First-principles data

[MACE-MPA-0 (machine-learned potential)] HfTiBS (P6₃mc, No. 186): bulk modulus = 147 GPa
[HSE06] WAl (P4/mmm), on the lattice of TiAl: calculated band gap = 0.00 eV
[PET-MAD-S 1.6 (machine-learned potential)] HfVCN (Pmn2₁, No. 31): formation energy = -0.90 eV/atom
[PET-OMAD-S+D3(BJ) (machine-learned potential)] Ag₂CdSnTe₄ (I4̄2m, No. 121): shear modulus (Hill average) = 12.36 GPa, Young's modulus (Hill average) = 34.20 GPa, elastic constant C11 = 58.12 GPa, elastic constant C12 = 44.47 GPa, elastic constant C13 = 44.13 GPa, elastic constant C33 = 59.16 GPa
[PET-OMat-S (machine-learned potential)] LaGe₂TaO₈ (I4̄m2, No. 119): elastic constant C44 = 50.83 GPa, Poisson's ratio (Hill average) = 0.337, longitudinal speed of sound in a polycrystal = 6.304 km/s, transverse speed of sound in a polycrystal = 3.125 km/s, elastic Debye temperature = 444.3 K
[rigid-ion Morse (force field)] ilmenite nickel(II) titanate, +4.5% [11̄00] uniaxial strain, lateral dimensions fixed (remark: not the ground state): energy relative to the unstrained cell = 20.01 meV/atom, uniaxial stress, positive in tension = 12.98 GPa
[PBEsol] Cs₂CaCdBr₆ (Fm3̄m, No. 225) (remark: without LO-TO splitting): highest zone-center phonon = 204 cm-1
[PBEsol] Cs₂NaIrCl₆ (Fm3̄m, No. 225): calculated smallest direct gap = 1.452 eV